DFT results

Crystal; System; Method; Remark; Result
a rearranged form of fluorinated β-Ga2O3(010), with terminal F and bridging F, after adsorbing 1.5 HF per nm²; 1.37 nm² cell; r²SCAN+rVV10; a rebuilt layer, which a real surface needn't reach; "mean Bader charge before the modification (surface O bonded to 1 H of the added atoms) -1.32 e; mean Bader charge after the modification (surface O bonded to 1 H of the added atoms) -1.31 e; mean length of the intact back bonds to Ga before the modification (surface O bonded to 1 H of the added atoms) 1.873 Å; mean length of the intact back bonds to Ga after the modification (surface O bonded to 1 H of the added atoms) 1.875 Å"
gaseous ZrCl(OMe); name: chloro(methoxo)zirconium; ωB97M-V//ωB97X-D3(BJ); "not checked against measurements; a ground state's spin is unsure"; "adiabatic ionization energy 6.40 eV; vertical electron affinity 0.95 eV; adiabatic electron affinity 1.12 eV"
CHF + O channel of gas-phase HCOF dissociation; -; ωB97M-V//ωB97X-D3(BJ); not checked against measurements; bond dissociation energy at 0 K 7.97 eV
a-Si₃N₄ surface bearing 4.3 NH₂ groups and 4.3 NH groups per nm²; "reaction N-H* + HfCp(NMe2)3 → N-Hf(C5H5)(NMe2)2* + HNMe2 (HfCp(NMe2)3 = (cyclopentadienyl)tris(dimethylamido)hafnium) at a full inhibitor layer of butyltrihydroxysilane (bound by Si(nBu)(OH)3 + NH2* → SiC4H11O3* + NH3; 3.4 per nm²), 10 Pa gas pressure, 1.16 nm² cell"; transition-state theory on optB88-vdW//r²SCAN+rVV10; "not checked against measurements; from a constrained structure, not a true saddle; its edge-sharing tetrahedra may be unusually reactive; one patch of a glass that a learned potential made; the slab has a lower form; with estimated vibrations"; log10 of the rate constant of the reaction from the adsorbed state in s⁻¹ (250 °C) -56.7